Rb2CoCl5 [#123] by r²SCAN+U+rVV10 -> energy of formation -1.52 eV/atom
GdGaAl3 [#107] by DFT-r2SCAN -> volume 19.5 Å³/atom
Ba2CuPdO4 [Pmma] by r²SCAN+rVV10 -> energy of formation -1.84 eV/atom
TlCuMnS2 [#129] by DFT-r2SCAN -> energy of formation -0.60 eV/atom
Hf4Os5Sn [#166], without spin polarization by DFT-r2SCAN -> shear modulus 124 GPa, Young's modulus 317 GPa
Rb3Li3Sb2 [R-3m] by r²SCAN+rVV10 -> volume 35.6 Å³/atom
RbNiCl3 [Pm-3m] by r²SCAN+U+rVV10 -> energy of formation -1.52 eV/atom
Be5B2 [#141] by DFT-PBE -> net moment 0.00 μB/atom